Simulation summary

We ran transition-state theory on PBEsol on a Pd monomer at a close-packed step on Rh(100) (remark: the same calculation in r2SCAN+rVV10 missed its lab check on barriers) and found that its rate per path of descending the step by a hop (25 °C) is 9.8e-08 s⁻¹, its rate per path of descending the step by a hop (100 °C) is 0.00081 s⁻¹, its rate per path of descending the step by a hop (250 °C) is 24 s⁻¹ and its rate per path of descending the step by a hop (400 °C) is 7100 s⁻¹.